- MoPt3 in P4/mmm, neutral Pt-on-Mo antisite, 36-atom cell: r²SCAN mean radial displacement of the defect's first coordination shell (positive outward) 0.029 Å, max. displacement of host atoms 0.054 Å
- rhombohedral CsCO₃ in R3̄c: PBEsol ΔE_f -1.43 eV/atom
- SrO2 in Immm: HSE06 calculated band gap E_g 4.24 eV
- rhombohedral Ga₆Ge₅ in R3̄c, neutral Gaᵢ defect, Ga-rich limit, 44-atom supercell: SCAN (remark: doubtful: it includes the strain energy of another functional's geometry) energy of formation 1.69 eV
- orthorhombic TiS₃ in Cmcm, ultrathin sheet, 1-layer-thick film: LDA electron affinity χ 5.19 eV
- cubic Sc₆Si₂C in Fm3̄m, Hf_Sc defect, substituted fraction x = 1/24: HSE06 substitution energy 0.37 eV
- tetragonal HfPt₆Ag in P4/mmm, neutral V_Hf defect, cell size N_atoms = 32: r²SCAN mean radial displacement of the defect's first coordination shell (positive outward) -0.052 Å, max. displacement of host atoms 0.056 Å
- tetragonal BaZrIr(100) in P4/nmm, film 9.3 angstroms in thickness: r²SCAN+SOC D(E) averaged from about 0.2 eV below to about 0.2 eV above E_F 1.113 states/eV per atom
- rhombohedral Sr₂InGa₃O₈ in R3̄m: LDA (remark: doubtful: it includes the strain energy of another functional's geometry) excess enthalpy over a mechanical mixture of Fd3̄m SrIn₂O₄ and Fd3̄m SrGa₂O₄ 2.450 meV/atom
- hexagonal Ti₆Ga₂P in P6̄2m, Al_Ga defect, substituted fraction x = 1/6: PBEsol D(E) averaged from about 0.4 eV below to about 0.4 eV above E_F 0.976 states/eV per atom
- pyrochlore Lu₂Sn₂O₇, Sr_Lu defect, substituted fraction x = 1/8: r²SCAN (remark: doubtful: the moment doesn't fit the electron count, so bands are partly filled on this k-mesh) net spin magnetic moment per cell 0.693 μ_B, highest spin moment of any atom 0.042 μ_B
- monoclinic PtSSe in Cm, ultrathin sheet, 2 ML: r²SCAN+D3(BJ) (remark: doubtful) electron affinity χ 4.82 eV
- rhombohedral Pb₂AsI in R3m, S_As defect, substituted fraction x = 1/7: PET-OMat-S (machine-learned potential) substitution energy -0.60 eV
- tetragonal WGe₂ in I4/mmm, Zr_W defect, substituted fraction x = 1/9: PET-MAD-S 1.6 (machine-learned potential) substitution energy -1.14 eV
- BaRh2In in R-3m, (11-20) surface, 11.5 Å film: HSE06 (remark: doubtful: it includes the strain energy of another functional's geometry) E_surf 0.91 J m⁻²
- SrMnRhGe₂, (100) slab, around 8 Å in thickness: HSE06 E_vac − E_F 3.61 eV